Computed values

## CuAl2-type Ta2Ni (I4/mcm), Au substituting for Ni, 1 in 8
SG4 results
density of electronic states g(E) within roughly 0.4 eV on either side of the Fermi level: 0.895 states/eV per atom

## WRu12 (Im-3)
HISS results
density of electronic states g(E) within roughly 0.4 eV on either side of the Fermi level: 0.846 states/eV per atom

## trigonal Au6CuInSn8 (P-3m1)
DFT-HSE06 results
remark: doubtful
density of electronic states g(E) within roughly 0.4 eV on either side of the Fermi level: 0.295 states/eV per atom

## tetragonal Au5Ag4 (I4/mmm), gallium substituting for gold (next to 4 Ag and 8 Au), 1 of 15 replaced
DFT-r2SCAN results
remark: doubtful
density of electronic states g(E) within roughly 0.4 eV on either side of the Fermi level: 0.296 states/eV per atom

## HfZr2Ti4N7 (R3m), Pb substituting for Ti (site 1 of 4), 8.33% Pb
DFT-HSE06 results
density of electronic states g(E) within roughly 0.4 eV on either side of the Fermi level: 0.224 states/eV per atom

## CaRhGe2 (C2/m), Cu substituting for Rh, 1 in 8
DFT-HSE06 results
density of electronic states g(E) within roughly 0.4 eV on either side of the Fermi level: 0.356 states/eV per atom

## trigonal AgTeF6 (P-31c), selenium substituting for tellurium, 1 of 4 replaced
DFT-HSE06 results
density of electronic states g(E) within roughly 0.4 eV on either side of the Fermi level: 0.162 states/eV per atom

## tetragonal LaZn2Al2 (I4/mmm), neutral lanthanum self-interstitial, supercell of 25 atoms
DFT-r2SCAN results
density of electronic states g(E) within roughly 0.4 eV on either side of the Fermi level: 0.348 states/eV per atom

## rhombohedral Cr3GaN (R-3m), mercury substituting for gallium, 1 of 7 replaced
DFT-PBEsol results
density of electronic states g(E) within roughly 0.4 eV on either side of the Fermi level: 1.061 states/eV per atom

## SrCa2ZnN (P4/mmm), neutral N interstitial, 30-atom cell
BEEF-vdW results
density of electronic states g(E) within roughly 0.4 eV on either side of the Fermi level: 0.628 states/eV per atom

## tetragonal Y2Pt4NiAl3 (P-4m2)
DFT-HSE06 results
density of electronic states g(E) within roughly 0.4 eV on either side of the Fermi level: 0.410 states/eV per atom

## Hf2TaSe4Te2 (P3m1), neutral Se vacancy (site 2 of 4), 36-atom cell
HSE12s results
density of electronic states g(E) within roughly 0.4 eV on either side of the Fermi level: 0.341 states/eV per atom

## MgCo (Fd-3m), Mn substituting for Co (site 1 of 2), 1 in 12
HISS results
density of electronic states g(E) within roughly 0.4 eV on either side of the Fermi level: 0.324 states/eV per atom
spin polarization near the Fermi level: -10.04 %
maximum local spin moment: 4.332 μ_B

## tetragonal In4BiTe3 (I4/mmm)
DFT-HSE06 results
density of electronic states g(E) within roughly 0.4 eV on either side of the Fermi level: 0.320 states/eV per atom

## orthorhombic PdSn5 (Fmmm), cobalt substituting for palladium, 1 of 4 replaced
DFT-HSE06 results
density of electronic states g(E) within roughly 0.4 eV on either side of the Fermi level: 0.423 states/eV per atom

## BaScP2O8 (P-3m1), Se substituting for P, 1 in 6
r2SCAN+SOC results
density of electronic states g(E) within roughly 0.4 eV on either side of the Fermi level: 0.584 states/eV per atom

## hexagonal ordered Hf0.125Zr0.875N (P-6m2), carbon substituting for nitrogen (site 2 of 4), 4.17% C substitution
DFT-PBEsol results
density of electronic states g(E) within roughly 0.4 eV on either side of the Fermi level: 0.265 states/eV per atom

## tetragonal Sc3PtNi2 (P4/mmm)
mBEEF results
density of electronic states g(E) within roughly 0.4 eV on either side of the Fermi level: 0.619 states/eV per atom

## CaFe2Ni3 (P6/mmm), Hf substituting for Ca, 1 in 6
DFT-r2SCAN results
density of electronic states g(E) within roughly 0.4 eV on either side of the Fermi level: 0.558 states/eV per atom
spin polarization near the Fermi level: -46.86 %
maximum local spin moment: 3.024 μ_B

## rhombohedral Ti2Al2Hf2C5 (R-3m), neutral hafnium-on-aluminum antisite defect, supercell of 33 atoms
vdW-DF results
density of electronic states g(E) within roughly 0.4 eV on either side of the Fermi level: 0.314 states/eV per atom

## monoclinic HfTi4C2N3 (C2/m), neutral vacancy on the nitrogen sublattice (next to 2 Hf and 4 Ti), supercell of 30 atoms
optPBE-vdW results
density of electronic states g(E) within roughly 0.4 eV on either side of the Fermi level: 0.337 states/eV per atom

## Nb2Mo2S3Se5 (Cm)
r2SCAN+rVV10 results
density of electronic states g(E) within roughly 0.4 eV on either side of the Fermi level: 0.328 states/eV per atom

## tetragonal ordered Sr4As0.5P2.5 (I-4), neutral vacancy on the strontium sublattice (site 2 of 2), supercell of 28 atoms
DFT-r2SCAN results
density of electronic states g(E) within roughly 0.4 eV on either side of the Fermi level: 0.900 states/eV per atom

## monoclinic Pd3NiSn6 (P21/c), neutral vacancy on the tin sublattice (next to 1 Ni, 4 Pd and 4 Sn), supercell of 40 atoms
DFT-PBEsol results
density of electronic states g(E) within roughly 0.4 eV on either side of the Fermi level: 0.446 states/eV per atom